Simulation summary

- Yb2Co3NiSi4 [C222, orthorhombic]: HSE06 hybrid DFT average DOS within approximately ±0.2 eV of the Fermi level 0.304 states/eV per atom
- NbWCN [P3m1, trigonal], at 6 GPa: DFT-LDA average DOS within approximately ±0.2 eV of the Fermi level 0.451 states/eV per atom
- Cd2Be5S7 [R3m, rhombohedral]: PET-OMat-S (machine-learned potential) B_0 74 GPa
- SrCaAu2Si2 [P-3m1, trigonal]: DFT (PBEsol) average DOS within approximately ±0.2 eV of the Fermi level 0.676 states/eV per atom
- MnFeCo3Ni3 [P4mm, tetragonal], +3.6% biaxial strain in the (001) plane, other dimensions held: DFT (PBEsol) net magnetic moment μ 1.49 μ_B/atom
- Hf3TiS8, sheet: HISS calculated direct band gap 1.992 eV
- Ni4BGe [P4/mmm, tetragonal], on the lattice of Ni4BSi: WC average DOS within approximately ±0.2 eV of the Fermi level 0.324 states/eV per atom
- Zr3Ti3C2N4 [Pmm2, orthorhombic], -2.4% uniaxial strain along [010]: r2SCAN meta-GGA lattice parameter a 3.168 angstrom, cell parameter along the b axis 4.370 angstrom, unit cell dimension c 9.528 angstrom, density 6.262 g/cm3, avg. NN distance r_NN 2.163 angstrom, shortest N–neighbor distance in the first coordination shell 2.149 angstrom
- Ca2CrSbO6 [C2/m], spins up-up-down: DFT (PBEsol) avg. NN distance r_NN 2.042 angstrom
- MgCN2 (magnesium cyanamide) [R-3m, rhombohedral], -1% biaxial strain in the (11-20) plane: r2SCAN meta-GGA cell volume per atom 10.7 Å³ per atom
- Zr4SnC2Sb [P-6m2, hexagonal], at 6 GPa: r2SCAN meta-GGA average DOS within approximately ±0.2 eV of the Fermi level 0.450 states/eV per atom
- LaCoRhPt3 [Imma, orthorhombic]: mBEEF (remark: not the ground state) average DOS within approximately ±0.4 eV of the Fermi level 0.760 states/eV per atom, spin polarisation in the vicinity of the Fermi level -12.94 %, largest on-site spin moment 2.130 μ_B
- Pt4Cu2InGa [I4/mmm]: DFT (PBEsol) enthalpy of formation -0.42 eV/atom
- rock-salt strontium oxide [Fm-3m, cubic]: r2SCAN+D3(BJ) density 5.042 g/cm3, avg. NN distance r_NN 2.575 angstrom, lattice parameter a 5.149 angstrom, average of the 4 shortest interatomic distances from the Sr site 2.575 angstrom [measured: density = 5.009 g/cm³ (rock salt, polycrystal), a = 5.156 Å (cubic)]
- Rh7Zn [Fm-3m, cubic]: DFT (PBEsol) B_0 271 GPa
- HfNi4Li [F-43m, cubic]: SevenNet-l3i5 (machine-learned potential) cell volume per atom 12.8 Å³ per atom